Computed values

crystal	case	theory	remark	result
GaP (space group F-43m) doped with Ge to 1.5×10²¹ cm⁻³ (6.25% substitution of Ga)	periodic charge-neutral doping, pristine r2SCAN lattice constants, SOC not included	LAK on r2SCAN geometries	not checked against measurements; its carriers are neither clearly free nor bound	shift of the valence band maximum on doping, referenced to the host atomic cores -0.064 eV; valence-band-edge spectral weight after doping 99 %; germanium character of the valence band edge 1.0 %; valence band edge spin splitting (minority minus majority) 0.020 eV
InAlP2 in the P-4m2 structure with 3.12% substitution of In by Sn (3.4×10²⁰ cm⁻³)	chemically ordered alloy, periodic neutral impurities, r2SCAN lattice of the undoped host, spin-orbit coupling neglected	r2SCAN meta-GGA	not checked against measurements; its carriers are neither clearly free nor bound	shift of the valence band maximum on doping, referenced to the host atomic cores -0.016 eV; valence-band-edge spectral weight after doping 99 %; tin character of the valence band edge 0.2 %; conduction-band shift ΔEc relative to the undoped crystal, aligned at the host cores -0.039 eV; retained spectral weight at the conduction band minimum (CBM) 98 %; fraction of the conduction band edge state on tin 4.1 %
Ga-doped ZnSe (F-43m, 3.4×10²⁰ cm⁻³, 1.56% of Zn sites substituted)	periodic charge-neutral doping, pristine r2SCAN lattice constants, SOC not included	LAK on r2SCAN geometries	not checked against measurements; its carriers are neither clearly free nor bound	shift of the valence band maximum on doping, referenced to the host atomic cores -0.013 eV; valence-band-edge spectral weight after doping 99 %; gallium character of the valence band edge 0.1 %; valence band edge spin splitting (minority minus majority) 0.004 eV
heavily oxygen-doped GaAlAs2 (P-4m2) with 6.25% arsenic-site substitution (1.4×10²¹ cm⁻³)	ordered alloy, periodic array of neutral dopants, at the undoped r2SCAN lattice, site symmetry mm2, no spin-orbit coupling	HSE06 on r2SCAN geometries	not checked against measurements; another form is close in energy, and other methods may prefer it	shift of the valence band maximum on doping, referenced to the host atomic cores -0.162 eV; valence-band-edge spectral weight after doping 81 %; oxygen character of the valence band edge 1.6 %; valence band edge spin splitting (minority minus majority) 0.026 eV